Computed values

crystal & space group & case & method & result \\
\hline
AlB2-type ZrB$_2$ & - & uniaxial strain ∥ [11-20]: +3.6% & PBE & min. optical phonon freq. at Γ (imag. as negative) 424.6 1/cm \\
beta-PbO$_2$ & - & uniaxial strain ∥ [001]: -1% & PBE & min. optical phonon freq. at Γ (imag. as negative) 37.40 1/cm \\
ordered PtTiGe$_{0.5}$Si$_{1.5}$ & No. 6 & - & PET-OMat-S (machine-learned potential) & min. optical phonon freq. at Γ (imag. as negative) 79.14 1/cm \\
ordered Ga$_{0.25}$Al$_{0.75}$As$_{0.75}$Sb$_{0.25}$ & No. 25 & - & MACE-MPA-0 (machine-learned potential) & min. optical phonon freq. at Γ (imag. as negative) 63.99 1/cm \\
rock-salt ScN & No. 225 & biaxially strained by +1.5% in the (001) plane & PBE & min. optical phonon freq. at Γ (imag. as negative) 230.3 1/cm \\
fct FePt & - & - & PBE & min. optical phonon freq. at Γ (imag. as negative) 156.8 1/cm \\
Ag3NbS4 & P-43m & - & LDA & min. optical phonon freq. at Γ (imag. as negative) 52.51 1/cm \\
SnSc$_2$O$_5$ & No. 63 & - & SevenNet-0 (machine-learned potential) & min. optical phonon freq. at Γ (imag. as negative) 97.98 1/cm \\
D03-ordered AlFe$_3$ & - & constrained to the Fe$_3$Ga lattice & PET-OMat-S (machine-learned potential) & min. optical phonon freq. at Γ (imag. as negative) 195.0 1/cm \\
4H-SiC & No. 186 & +2.4% strain along the [1-100] axis, no transverse cell relaxation & non-SCC DFTB (tight binding) & min. optical phonon freq. at Γ (imag. as negative) 194.0 1/cm \\
Al4P3As & Amm2 & - & PBE & min. optical phonon freq. at Γ (imag. as negative) 86.72 1/cm; direction-averaged optical dielectric constant 8.471; polarization-averaged long-wavelength refractive index 2.910 \\
WNbO$_4$ & No. 119 & - & PET-MAD-S 1.6 (machine-learned potential) & min. optical phonon freq. at Γ (imag. as negative) 117.7 1/cm \\
As$_2$Te$_3$ & - & 2D form, -1.5% uniaxial strain along the shortest lattice vector & PET-MAD-S 1.6+D3(BJ) (machine-learned potential) & min. optical phonon freq. at Γ (imag. as negative) 22.13 1/cm \\
2H-Si$_{0.5}$Ge$_{0.5}$ & - & - & rSCAN & min. optical phonon freq. at Γ (imag. as negative) 77.38 1/cm \\
2H-CuGaO2 & P63/mmc & -1% biaxial strain in the (0001) plane & PBE & min. optical phonon freq. at Γ (imag. as negative) 52.09 1/cm \\
CoCrTe4 & P21/c & - & PET-OMat-S (machine-learned potential) & min. optical phonon freq. at Γ (imag. as negative) 75.38 1/cm \\